Simulation summary

an O vacancy near the interface of amorphous Al2O3 on amorphous SiO2, 3.0 Å into the amorphous SiO2 from interface 2, at a site bonded to 2 Si | HSE06 (remark: one site in one model) | net spin moment of the cell at charge 0 0.00 μB | nearest Si–Si spacing across the vacancy for q = 0 2.50 Å